Computed values

crystal	space group	case	functional	remark	result
a-In–Ga–Zn–O with cation ratio In:Ga:Zn = 10:1:1	-	O atom (neighbours In at 2.15 Å (which has 3 O), In at 2.17 Å (5 O), In at 2.19 Å (5 O), In at 2.37 Å (6 O); 2.45 Å from the defect) at an O vacancy (charge 0; the missing O was bonded to 3 In; nearest metals In at 1.5 Å, In at 1.9 Å, In at 2.6 Å, In at 3.0 Å and In at 3.5 Å)	LAK ΔSCF on r²SCAN geometries	not checked against measurements; a learned potential made the glass	XPS chemical shift ΔEb of the O 1s level relative to its mean in the defect-free film 0.08 eV
AlCl2I adsorbed on the Al/Ni termination of NiAl(110)	-	-	detailed balance with unit sticking on rev-vdW-DF2	this method missed its lab check on binding energies; a pose with a barely broken bond is lower; some starts fell apart, so it may be short-lived	log10 of the rate constant for desorption in s⁻¹ at 200 °C -1.9; log10 of the rate constant for desorption in s⁻¹ at 300 °C 1.3; log10 of the rate constant for desorption in s⁻¹ at 400 °C 3.5
Er-doped layered hexagonal GaN (16.7% of cation sites, layers held flat)	-	no applied stress, one SQS realization with cell contents Ga40Er8N48	PBEsol	not checked against measurements	total energy difference with respect to the wurtzite phase 333.5 meV per formula unit
monoclinic (P21/c) ZrO2 with Ce on 6.25% of the cation sites, with the dopants filling adjacent cation planes in turn, normal to the polar phase's c axis	-	stress-free, Zr30Ce2O64 cell	r²SCAN+rVV10	-	mean Bader net atomic charge on cerium 2.40 e; mean Bader net atomic charge on zirconium 2.68 e; mean Bader net atomic charge on oxygen -1.33 e
gallium arsenide	-	vacancy-mediated phosphorus diffusion on the arsenic sublattice, path: the lowest for long-range travel, charge +1	HSE06	a rival form or path lies close; the same calculation in r2SCAN missed its lab check	lowest principal value of the elastic dipole difference, saddle point minus orientation-averaged ground state (positive = expansive) -5.3 eV; middle principal value of the elastic dipole difference between the transition state and the orientational average of the ground state, positive for expansion 2.6 eV; max. principal value of the migration dipole tensor, transition state minus orientational average of the ground state (> 0 for expansion) 15.5 eV
amorphous SiO2 with 1.4 × 10¹⁴ free OH groups/cm²	-	etch step (*O)3SiF + HF(g) → (*O)2SiF2 + *OH (HF breaking the Si-O back bond, with a neighbouring group of the surface as the proton's relay), central Si with r(Si–F) = 1.58 Å and r(Si–O) = 1.62, 1.64, 1.66 Å before reaction, scissile bond 1.62 Å, A_cell = 1.45 nm²	r²SCAN+rVV10	one patch of a glass that a learned potential made; one site of one small amorphous model; the surface is metastable, as it has a lower form	vibrational zero-point correction to ΔE‡ with respect to the pre-reaction adsorption complex -0.07 eV; ΔZPE (separated reactants → TS) 0.01 eV; vibrational zero-point correction to ΔE_ads of the unreacted molecule 0.08 eV; ΔZPE_rxn (separated reactants → product) 0.12 eV
the reaction Mo(PF2)(PF3)* → Mo(PF2)* + PF3* on Mo(110)	-	-	harmonic transition-state theory on RPBE//rev-vdW-DF2	no saddle was found on the path	log₁₀ of the forward rate constant kf (s⁻¹) at 200 °C 9.2; log₁₀ of the forward rate constant kf (s⁻¹) at 300 °C 10.1; log₁₀ of the forward rate constant kf (s⁻¹) at 400 °C 10.7; log10 of the reverse rate coefficient in s⁻¹ per surface site at 300 °C, for unit coverages of the reacting species 12.1
B19 WIr	#51	single-crystalline, (111) top surface, in-plane current with I ⟂ [1-10], specularity parameter p = 0 at all surfaces	r²SCAN + a Boltzmann size-effect model	not checked against measurements; its bulk resistivity comes from a calculation that missed its lab check	ρ(295 K) of a square wire, w = h = 5 nm 28.7 μΩ cm; ρ(295 K) of a square wire, w = h = 10 nm 20.1 μΩ cm; ρ(295 K) of a square wire, w = h = 20 nm 15.7 μΩ cm
gas-phase dissociative ionization e⁻ + MeSO3H → CH3SO2 + OH⁺ + 2 e⁻	-	parent molecule: methanesulfonic acid	ωB97M-V//ωB97X-D3(BJ)	not checked against measurements	0 K thermochemical threshold energy 16.73 eV
hcp cobalt	#194	niobium–vacancy pair (NbCo–VCo), at the lowest point of the migration energy curve	RPBE	a rival form or path lies close; this method missed its lab check	relaxation volume 2.1 Å^3
capacitor at V = 0 (film: wurtzite Al0.67Sc0.33N (0001), both electrodes: RuAl (001) with Al termination)	-	8 cation layers, cation-ordered alloy with the minority species in zigzag chains, CsCl-structured RuAl strained into lattice match with the film, sharp-interface monodomain model	RPBE on r²SCAN+rVV10 geometries	the same calculation in HSE06 missed its lab check; the electrode is strained by up to 5.5%	Schottky barrier for electrons ΦBn (P away from the contact) 0.66 eV; n-type SBH (polarization into the interface) 0.71 eV; hole Schottky barrier height with polarization pointing away from the interface 2.30 eV; hole barrier height for polarization directed toward the interface 2.25 eV
sinoite (disilicon dinitride oxide)	-	substitutional boron impurity at the silicon site (BSi), charge +1, spin 1, about C1 symmetry, nucleus: Si with 1 O at 1.60 Å and 3 N at 1.70 to 1.82 Å, 1.82 Å from the atom with the most spin	r²SCAN on HSE06 geometries	the isotropic part lacks core polarization	²⁹Si isotropic hf coupling (Axx + Ayy + Azz)/3 13.4 MHz; A_dip(²⁹Si) (A∥ = A_iso + 2A_dip) 0.21 MHz
cyclo[C(CH2CH3)CH2CH2CH2CH2] adsorbed on Ni/Si-terminated NiSi(010) (axes b < a < c)	-	-	rev-vdW-DF2	-	net QTAIM charge on the adsorbate -0.61 e; Δφ on adsorption at 1.16 nm² per adsorbate -0.59 eV; ω_max of the adsorbate (harmonic) 3011 cm-1
MoOCl4 adsorbed on bare cubic TaN(100), distorted	-	coverage 0.65 per nm², intact	rev-vdW-DF2	the same calculation in r2SCAN+rVV10 missed its lab check; partly dissociated, with a bond stretched by over 18%; the thin slab distorts; the surface is metastable, as it has a lower form; at best metastable, as a reacted form is lower in r2SCAN+rVV10	binding energy to the surface (negative if bound) -6.60 eV
Si(CH3)3* dissociation into Si(CH3)2* and CH3* on Ir(111)	-	-	harmonic transition-state theory on RPBE//rev-vdW-DF2	-	log₁₀ of the forward rate constant kf (s⁻¹) at 200 °C 7.9; log₁₀ of the forward rate constant kf (s⁻¹) at 300 °C 8.7; log₁₀ of the forward rate constant kf (s⁻¹) at 400 °C 9.3; log10 of the reverse rate coefficient in s⁻¹ per surface site at 300 °C, for unit coverages of the reacting species 4.1
Mo(110)/Mo2O5/Mo(110) heterostructure with bcc Mo and a melt-and-quench Mo2O5 layer of about 4 Å	-	lowest-E of 3 small models, layers in order from the bottom up, parallel close-packed rows	RPBE	the same calculation in r2SCAN missed its lab check; a learned potential made the glass; the film has reacted with the leads; a small or negative work is unsure	relaxed work of separation at the weakest rigid cut -0.05 J m⁻²
amorphous InGaZnO4	-	Zn atom (bonded to 4 O; 3.94 Å from the defect) at an O vacancy (charge 0; the missing O was bonded to 2 In, 1 Ga and 1 Zn; nearest metals In at 2.1 Å, Zn at 2.2 Å, In at 2.3 Å, Ga at 2.4 Å and Zn at 3.3 Å)	HSE06 on r²SCAN geometries	such values missed their lab check; a learned potential made the glass	C_Q (e²qQ/h) of ⁶⁷Zn 31.9 MHz
gas-phase dissociative electron attachment e⁻ + triaz → (CH3)2CHNNNC(CH3)2⁻ + H	-	parent molecule: the neutral radical of the 1,3-diisopropyltriazenido ligand	PBE0-D3(BJ)//ωB97X-D3(BJ)	not checked against measurements	0 K thermochemical threshold energy 1.37 eV
silicon	-	tantalum substitutional (TaSi), charge -1, spin 1, about Td symmetry, nucleus: Si with 3 Si at 2.34 Å and 1 Ta at 2.49 Å, 2.49 Å from the atom with the most spin, mean of 4 alike	PBEsol on HSE06 geometries	-	atomic spin population (Voronoi partitioning) 0.060 electrons
gaseous MoCpCl(CO)	-	name: carbonylchloro(cyclopentadienyl)molybdenum	binary-encounter-Bethe (BEB) theory on Hartree-Fock orbitals with an ωB97M-V threshold	not checked against measurements; Hartree-Fock's electronic state may differ from DFT's	total electron impact ionisation cross-section at 50 eV 19.2 Å²; total electron impact ionisation cross-section at 70 eV 20.5 Å²; total electron impact ionisation cross-section at 100 eV 20.1 Å²; total electron impact ionisation cross-section at 200 eV 16.2 Å²; total electron impact ionisation cross-section at 500 eV 9.60 Å²; total electron impact ionisation cross-section at 1000 eV 5.85 Å²
amorphous Ga2O3	-	O atom (bonded to 3 Ga at 1.87 to 1.97 Å) (the 2nd highest in coupling of 3 such), non-defective cell, melt-quench realization 2	LAK on r²SCAN geometries	such values missed their lab check; a learned potential made the glass	¹⁷O NMR quadrupolar coupling parameter C_Q 5.62 MHz
a-Si3N4 with an areal density of 4.3 per nm² for NH2 and 4.3 per nm² for NH	-	reaction N-H* + Hf(NMe2)4 → N-Hf(NMe2)3* + HNMe2 (Hf(NMe2)4 = tetrakis(dimethylamido)hafnium) at a full inhibitor layer of acetic acid (bound by AcOH + NH2* → C2H3O2* + NH3; 4.3 per nm²), less one molecule per cell,, supercell area 1.16 nm², p_gas = 10 Pa	transition-state theory on r²SCAN+rVV10	not checked against measurements; its edge-sharing tetrahedra may be unusually reactive; one patch of a glass that a learned potential made; the slab has a lower form; with estimated vibrations	log10 of the net rate per site in s⁻¹ at 150 °C, for this reaction in the absence of competing ones -5.6; log10 of the net rate per site in s⁻¹ at 250 °C, for this reaction in the absence of competing ones -5.5; log10 of the net rate per site in s⁻¹ at 350 °C, for this reaction in the absence of competing ones -5.4
monoclinic hafnium oxide	#14	substitutional tungsten impurity at the hafnium site (WHf), charge state +2	r²SCAN	-	W–O distance (7th nearest O atom) 2.17 Å; k_stretch(W–O) for the 7th nearest O -1.4 eV/Å²
interstitial O at the Si-terminated NiSi2(111)/Si-terminated 3C-SiC(111) coincidence interface	-	one impurity atom per 1.13 nm², near-coincidence match of 9:13 surface cells, in-plane rotation 13.9°, misfit accommodated by straining SiC 2.9% and 2.9%	r²SCAN	this method missed its lab check; an idealized interface, with no sites tried inside the SiC; the conductor would break within itself first	Rice-Wang change in cleavage work per impurity atom (negative when embrittling), impurity left on the NiSi2 side of the cleaved interface 0.88 eV; solute effect on work of separation, ΔW_sep per unit area, solute on the NiSi2 cleavage surface 0.12 J m⁻²
freestanding (111)-oriented ZrO2 thin film 5 cation layers thick, cut from the ferroelectric orthorhombic Pca2_1 phase	-	biaxially strained by -3%, positive and negative faces capped with OH⁻ and H⁺ respectively, 1 of each per 43 Å² cell, polar axis [001]	one-shot HSE06 on r²SCAN+rVV10 orbitals and geometries	this method missed its lab check; sensitive to the arrangement of H; the k-mesh can miss a band edge	ionization energy from the bulk VBM at the positive polar surface 7.38 eV; ionization energy from the bulk VBM at the negative polar surface 7.46 eV
polar orthorhombic (Pca21) Hf0.5Zr0.5O2 with Tm on 18.8% of the cation sites and compensating vacancies on 4.69% of the O sites	-	no applied stress, one SQS realization with cell contents Hf13Zr13Tm6O61	r²SCAN	not checked against measurements; the polar phase is strongly distorted	K_VRH 207 GPa; isotropic aggregate shear modulus, (GV + GR)/2 88 GPa
SiO2 on the polar faces of 4H-SiC (model 4)	-	mean line of the regular Si atoms inside the amorphous SiO2 in a stack	r²SCAN ΔSCF on HSE06 geometries	one small model of the interface; includes this model's interface dipole	Si 2p binding energy relative to the 4H-SiC valence band maximum, calibrated to one measured line 102.45 eV
Ru(0001), with a quarter layer of O in hcp hollows (2×2)	-	adsorbed product of the step N2H4 → NHNH2* + H* (N2H4 dissociates at a bond to H), coverage 0.99 per nm²	r²SCAN on r²SCAN+rVV10 geometries	the product may have lower forms	WF after adsorption 4.19 eV
an N vacancy near the interface of Si3N4 on the polar faces of Al0.25Ga0.75N	-	3.3 Å into the Al0.25Ga0.75N from interface 2, the N face, (000-1), of Al0.25Ga0.75N against Si3N4, at a site bonded to 1 Al + 3 Ga	HSE06	one site in one model; a metastable level; this method missed its lab check; includes rebonding	Franck–Condon (vertical) charge transition level, 0 → -1, above the Al0.25Ga0.75N valence band edge 4.17 eV; Franck-Condon relaxation energy in charge state -1 after the vertical transition from 0 1.61 eV; Franck–Condon (vertical) charge transition level, -1 → 0, above the Al0.25Ga0.75N valence band edge 1.42 eV; Franck-Condon relaxation energy in charge state 0 after the vertical transition from -1 1.13 eV; configuration coordinate displacement ΔQ for the 0/-1 transition 8.9 amu^½ Å
a-In–Ga–Zn–O with cation ratio In:Ga:Zn = 2:1:2	-	Zn atom (bonded to 5 O; 3.82 Å from the defect) at interstitial H (charge -1; as H on metal; nearest metals Zn at 1.5 Å, Zn at 1.9 Å, Zn at 2.3 Å, In at 2.7 Å and Zn at 3.3 Å)	LAK on r²SCAN geometries	such values missed their lab check; a learned potential made the glass; usually not the lowest form at this charge; includes a lasting rearrangement of the glass	C_Q (e²qQ/h) of ⁶⁷Zn -18.0 MHz
aluminum nitride	-	aluminum self-interstitial (Al(i)), charge +2, spin 1/2, about C3v symmetry, nucleus: N with 5 Al at 1.83 to 2.21 Å, 1.83 Å from the atom with the most spin, mean of 3 alike	r²SCAN on HSE06 geometries	this charge is never the stable one	quadrupolar coupling constant CQ for nitrogen-14 -0.09 MHz; atomic spin population (Voronoi partitioning) 0.033 electrons
aqueous [Hf(CH4N2O)(OH)4(H2O)]	-	octahedral, singlet, ligand bound by 1 carbonyl O; ligand, in any protonation state: urea	ωB97M-V/SMD//B3LYP-D4 with no outer waters	-	IAO partial charge of Hf 1.68 e; intrinsic atomic orbital charge on the urea ligand 0.19 e; mean q_IAO per OH ligand -0.51 e; IAO charge on the water ligand 0.17 e; IAO charge on the most positive H 0.435 e